compound	space group	functional	remark	enthalpy of mixing ΔH_mix from the P3m1 end members WNbS2Te2 and WNbSe2Te2 [meV/atom]
WNbSeSTe2	P3m1	optB88-vdW	doubtful: it includes the strain energy of another functional's geometry	11.17
W2Nb2SeS3Te4	P3m1	PET-OMat-S (machine-learned potential)	doubtful: it includes the strain energy of another functional's geometry	5.745